DFT results

According to HSE06, substitutional tin on the hafnium site complexed with substitutional tin on the hafnium site (Sn_Hf–Sn_Hf) in m-HfO2 (charge -1, spin 1/2, about C1 symmetry, nucleus: Sn with 6 O at 2.06 to 2.43 Å, part of the defect and with the most spin) (remark: this charge is never the stable one; the isotropic part lacks core polarization) has a tin-119 hyperfine tensor eigenvalue with the smallest absolute value of -24852 MHz, an A(¹¹⁹Sn) principal value (middle in magnitude) of -24863 MHz and an A(¹¹⁹Sn) principal value (largest in magnitude) of -25093 MHz.